Computed values

Sr₂Ru₂CP₂ [C2/m] | DFT-r2SCAN | resistivity times mean free path along worst axis: 41.0 ×10⁻¹⁶ Ω m²
ZrRuIrSn [I-4m2] | DFT-r2SCAN | resistivity times mean free path along worst axis: 131 ×10⁻¹⁶ Ω m²
Sr3CuGe2 [Pnma] | DFT-r2SCAN | resistivity times mean free path along worst axis: 217 ×10⁻¹⁶ Ω m²
Ba₂CaYTe₄ [P2/m] | r2SCAN+rVV10 | resistivity times mean free path along worst axis: 40.9 ×10⁻¹⁶ Ω m²
LaPd₃Al₅ [Cmcm] | DFT-r2SCAN | resistivity times mean free path along worst axis: 31.8 ×10⁻¹⁶ Ω m²
Y3Bi2Te [Immm] | r2SCAN+rVV10 | resistivity times mean free path along worst axis: 28.7 ×10⁻¹⁶ Ω m²
Zr₃Ni₂Ga₆ [Pmmn] | DFT-r2SCAN | resistivity times mean free path along worst axis: 47.2 ×10⁻¹⁶ Ω m²
Zr₂IrIn [P4/mmm] | DFT-r2SCAN | resistivity times mean free path along worst axis: 38.7 ×10⁻¹⁶ Ω m²
NiTiTe₂ [Cmce] | r2SCAN+rVV10 | resistivity times mean free path along worst axis: 170 ×10⁻¹⁶ Ω m²
SrLaRh₂Ga₄ [Amm2] | DFT-r2SCAN | resistivity times mean free path along worst axis: 21.0 ×10⁻¹⁶ Ω m²
PdAu₆Zn₅ [Cmmm] | DFT-r2SCAN | resistivity times mean free path along worst axis: 10.9 ×10⁻¹⁶ Ω m²
HfFeSb [P-62m] | DFT-r2SCAN | resistivity times mean free path along worst axis: 65.4 ×10⁻¹⁶ Ω m²
La₄GeTeS₂ [P2/m] | r2SCAN+rVV10 | resistivity times mean free path along worst axis: 32.3 ×10⁻¹⁶ Ω m²
Au₆ZnSn [C2/m] | DFT-r2SCAN | resistivity times mean free path along worst axis: 11.7 ×10⁻¹⁶ Ω m²
NiIr [R-3m] | DFT-r2SCAN | resistivity times mean free path along worst axis: 6.40 ×10⁻¹⁶ Ω m² | spin polarisation of current: 13 %
Y₃RuI₃ [P2₁/m] | r2SCAN+rVV10 | resistivity times mean free path along worst axis: 453 ×10⁻¹⁶ Ω m²